Calculations on the (11-20) surface of Na3LiS4 (P-6m2) (10.8 Å film) with PBE+D3(BJ) (remark: doubtful: it includes the strain energy of another functional's geometry) yield a surface formation energy of 0.54 J m-2.

Calculations on Si2CO2 (I-4m2) with LDA yield a formation energy per atom of -1.72 eV per atom.

With PBE, we obtain for N substituting for O in Nb2SrBaO6 (I4/mmm) (1 out of 18) an electronic density of states near the Fermi level (within about 0.4 eV) of 0.235 states/eV per atom.

With PET-OMat-S (machine-learned potential), we obtain for neutral antisite Al on the As sublattice (site 4 of 4) in Al3As2Sb (P3m1) (36-atom cell, chemical potentials of the pure elements) a formation energy of 3.17 eV.

With r2SCAN, we obtain for a neutral N monovacancy in NbTiN2 (I4_1/amd) (32-atom cell, chemical potentials of the pure elements) a formation energy of 2.22 eV.

Calculations on a free-standing 2D crystal of vanadium(III) oxide chloride (Pmmn) (layer count 1) with PBE+D3(BJ) yield a cleavage energy Ecl of 0.26 J m-2.

With PBE+D3(BJ), we obtain for a free-standing 2D crystal of SnSSe (P3m1) (3-layer slab) (remark: doubtful) an electron affinity of 5.55 eV.

Calculations on Mo2W2S5Se3 (Cm) with PBE+D3(BJ) yield a volume of 18.3 Å³ per atom.

Calculations on a (110) slab of SnTiS4 (Imma) (film 5.0 angstroms in thickness) with PBEsol yield a surface formation energy of 0.35 J m-2.

With PBE+D3(BJ), we obtain for a free-standing 2D crystal of β-gallium monosulfide (P6_3/mmc) (4-layer slab) an electron affinity of 3.94 eV.

Calculations on a (11-20) slab of AlGaNP (R3m) (film 5.3 angstroms in thickness) with PET-MAD-S 1.6 (machine-learned potential) yield a surface formation energy of 0.83 J m-2.

Calculations on InScO3 (P6_3/mmc) with PBEsol yield an a-axis length of 3.422 Å and a cell length c of 12.50 Å.

Calculations on MoWS2Se2 (Cm) with GLLB-SC (remark: doubtful) yield an electron effective mass of 0.61 mₑ.

Calculations on a neutral Cu vacancy in Cu2GaAlO4 (P-3m1) (32-atom cell, from the pure elements) with PBE yield a formation energy of 0.99 eV.

With PBE, we obtain for substitutional C in nickel (1 out of 27) an a-axis length of 3.527 Å, a mean dopant–neighbour distance over the 12 closest atoms of 2.553 Å and a relative change in mean atomic volume of 0.694 %.

Calculations on a (010) slab of AlIn2ScN4 (Cm) (film 3.4 angstroms in thickness) with r2SCAN yield a surface formation energy of 1.39 J m-2.

With HSE06@PBE, we obtain for tungstic oxide (P-42_1m) a computed largest gap near EF of 2.775 eV and a computed E_LUMO − E_HOMO of 2.775 eV. When WO3 (γ, monoclinic I) is measured, the band gap is 2.6 eV (298 K).

With PBEsol, we obtain for In substituting for Pb in PbCaF4 (R-3m) (-1% (0001) biaxial strain ({111} of the parent cubic lattice), 1 out of 4 replaced) a net μ_spin per cell of 1 μ_B and a maximum spin magnetic moment on a single atom of 0.473 μ_B.

Calculations on a neutral interstitial H atom in α-titanium(III) chloride (periodic cell with 32 atoms) with LDA yield an electronic density of states near the Fermi level (within about 0.4 eV) of 0.560 states/eV per atom, a spin polarization near EF of 66.03 %, a net μ_spin per cell of 6.55 μ_B and a maximum spin magnetic moment on a single atom of 0.827 μ_B.

With PBE, we obtain for a neutral Ge monovacancy (next to 3 Pd and 6 Ti) in PdTiGe (P31m) (periodic cell with 27 atoms) an electronic density of states near the Fermi level (within about 0.4 eV) of 0.708 states/eV per atom.

With PBEsol, we obtain for a (001) slab of titanium mononitride (film 8.4 angstroms in thickness) a vacuum work function of 2.82 eV. In the lab, TiN (Fm-3m) shows a work function of 4.7 eV.

With HSE06@PBE, we obtain for a (11-20) slab of Ga2PAs (P3m1) (film 7.8 angstroms in thickness) a computed direct band gap of 2.445 eV. In experiments on GaP0.5As0.5 (alloy, F-43m), the smallest direct gap is 2.04 eV (polycrystal, 1e+17 carriers per cm³, 300 K, electroreflectance).

Calculations on Si2TeS3 (C2) with SevenNet-l3i5 (machine-learned potential) yield a volume of 26.3 Å³ per atom.

With MACE-MPA-0 (machine-learned potential), we obtain for AlBSbAs (Pm) a volume of 20.9 Å³ per atom.

Calculations on C substituting for P in In3P2As (P-3m1) (1 out of 8) with PBEsol yield an electronic density of states near the Fermi level (within about 0.4 eV) of 0.455 states/eV per atom.

With optB86b-vdW, we obtain for HgZnS2 (R3m) a computed energy band gap of 0.33 eV.

With PBEsol, we obtain for neutral antisite B on the As sublattice (site 4 of 5) in Ga3B2As5 (Cm) (periodic cell with 30 atoms) a mean outward relaxation of the nearest neighbours around the defect of -0.298 Å and a greatest distance moved by any host atom of 0.313 Å.

With r2SCAN, we obtain for a (010) slab of MoW3Si8 (Cmmm) (film 11.8 angstroms in thickness) an electronic density of states near the Fermi level (within about 0.2 eV) of 0.349 states/eV per atom.

Calculations on Sc3Cu2AuSi3 (Amm2) with PET-OMAD-S (machine-learned potential) yield a B0 of 116 GPa.

Calculations on a (010) slab of marcasite iron ditelluride (Pnnm) (film 12.5 angstroms in thickness) with RPBE (remark: doubtful: it includes the strain energy of another functional's geometry) yield a surface formation energy of 0.65 J m-2.

With PET-OMAD-S (machine-learned potential), we obtain for Al2Ga2AsSb3 (Pm) a formation energy per atom of -0.17 eV per atom.

With PBE, we obtain for As substituting for P (next to 2 Ga and 2 In) in AlGaIn4P6 (Pm) (1 out of 12) an a-axis length of 7.137 Å, a unit-cell parameter b of 4.115 Å, a cell length c of 10.08 Å, a mean dopant–neighbour distance over the 4 closest atoms of 2.576 Å and a relative change in mean atomic volume of 0.968 %.